DFT results

Task: estimate the hybrid DFT (HSE06) result for CsI2In (#166).
Answer: theoretical direct gap Eg,dir 3.414 eV

Task: estimate the DFT (PBEsol) result for CHf2Se (#160).
Answer: mean atomic volume 15.4 Å³/atom

Q: What does SevenNet-0 (machine-learned potential) give for Ba2H2S (#164)?
A: The elastic constant C44 is 15.66 GPa, the ν (Hill average) is 0.292, the longitudinal sound speed in the polycrystalline material is 3.466 km/s, the transverse sound velocity vt of the polycrystalline aggregate is 1.878 km/s and the elastic-constant Debye temperature TD is 209.5 K.

Q: What does DFT (r2SCAN) give for half-Heusler GeInLi?
A: The density of states N(E) averaged over approximately EF ± 0.2 eV is 0.008 states/eV per atom.

Q: What does DFT (PBEsol) give for chalcopyrite beryllium silicon nitride (#122) (at 5 gigapascals)?
A: The minimum optical phonon frequency ω_min at the Γ point (imaginary modes negative) is 429.3 cm^-1, the Tr(κL)/3 at room temperature is 216.8 W m-1 K-1, the κ_lat ⊥ c at room temperature is 206.4 W m-1 K-1, the c-axis lattice thermal conductivity at room temperature is 237.5 W m-1 K-1 and the average lattice thermal conductivity of the isotopically pure crystal at room temperature is 228.4 W m-1 K-1.

Q: What does AM05 give for MoO2V (#166)?
A: The mean atomic volume is 10.3 Å³/atom.

Q: What does DFT (LDA) give for Rb2CdZnBi2 (P-6m2)?
A: The mean atomic volume is 35.0 Å³/atom.

Q: What does DFT (PBEsol) give for moncheite (platinum ditelluride) (uniaxial ε_[11-20] = +1%, ε⊥ = 0)?
A: The density of states N(E) averaged over approximately EF ± 0.2 eV is 0.414 states/eV per atom, the average Fermi velocity is 5.760 10⁵ m/s, the strain energy Es is 1.235 meV/atom and the σ (uniaxial, tension positive) is 1.623 GPa.

Task: estimate the PET-OMat-S (machine-learned potential) result for ordered Sn0.25Si0.75 (#164) (at 1.5 gigapascals).
Answer: mean atomic volume 23.4 Å³/atom

Q: What does DFT (r2SCAN) give for Al3N6Sc2Y (#156)?
A: The mean atomic volume is 10.3 Å³/atom.

Task: estimate the DFT (PBEsol) result for Cu7Si (#225) (remark: doubtful: the k-mesh, or the interpolation on it, may be too coarse).
Answer: density of states N(E) averaged over approximately EF ± 0.2 eV 0.279 states/eV per atom

Q: What does M11 give for Be3ZnSe4 (P-43m)?
A: The theoretical band-gap energy is 7.76 eV.

Q: What does PET-OMAD-S (machine-learned potential) give for D022 Ni3V (under biaxial strain of -1.5% in the (001) plane) (remark: without LO-TO splitting)?
A: The top zone-centre optical mode is 290 cm^-1.

Task: estimate the MACE-MPA-0 (machine-learned potential) result for Ag2BaP2 (#139) (remark: without LO-TO splitting).
Answer: top zone-centre optical mode 349 cm^-1

Task: estimate the CHGNet 0.3.0 (machine-learned potential) result for AgFPbSe (#129).
Answer: mean atomic volume 21.0 Å³/atom

Q: What does hybrid DFT (HSE06) give for Sr2IrCd (Cm)?
A: The mean atomic volume is 36.1 Å³/atom.

Task: estimate the DFT (PBEsol) result for ordered Ga0.25Al0.75As (#156).
Answer: minimum optical phonon frequency ω_min at the Γ point (imaginary modes negative) 51.39 cm^-1

Q: What does BEEF-vdW give for BaMg2Zn2 (#12)?
A: The mean atomic volume is 27.7 Å³/atom.

Task: estimate the SevenNet-0 (machine-learned potential) result for CFO3Y (#189).
Answer: mean atomic volume 11.1 Å³/atom

Q: What does DFT (r2SCAN) give for Mg2LaAs2 (P-3m1)?
A: The bulk modulus B0 is 67 GPa.

Task: estimate the LAK result for CaSeSnTe (#25).
Answer: electron effective mass 0.24 mₑ

Q: What does HLE17 give for Al2InN4Sc (#115)?
A: The theoretical direct gap Eg,dir is 2.505 eV.

Q: What does hybrid DFT (HSE06) give for AlGaGe2Ta8 (#89) (under biaxial strain of +2.4% in the (001) plane)?
A: The mean atomic volume is 17.3 Å³/atom.

Task: estimate the DFT (r2SCAN) result for AlCuPtTa (#216).
Answer: formation energy from the elements -0.45 eV per atom